Calculated properties

amorphous SiO2 with 4.1 OH/nm², reaction O-[C5H13O2Si]* + Hf(MeCp)2Me(OMe) → O-Hf(MeCp)2(OMe)* + [C5H13O2Si]Me (Hf(MeCp)2Me(OMe) = methoxo(methyl)bis(methylcyclopentadienyl)hafnium) at a full inhibitor layer of trimethoxy(propyl)silane (bound by Si(nPr)(OMe)3 + H* → SiC5H13O2* + CH4O; 2.8 per nm²), simulation cell cross-section 1.45 nm² by rev-vdW-DF2//r²SCAN+rVV10 (remark: not checked against measurements; from a constrained structure, not a true saddle; one patch of a glass that a learned potential made; the slab has a lower form) -> apparent barrier (transition state vs. separated reactants) 3.35 eV, activation energy from the adsorbed state 4.01 eV